{"formula": "SnNiAg₂", "sg": "Pm", "xc": "DFT (PBEsol)", "density of states within about 0.2 eV of the Fermi level [states/eV per atom]": 0.447}